First-principles data

Au2Cu2Sn3Bi in P3m1, neutral Sn-on-Au antisite (next to 3 Bi, 2 Cu and 3 Sn), 32-atom cell by AM05 => mean density of states in a window of roughly ±0.4 eV centred on E_F 0.406 states/eV per atom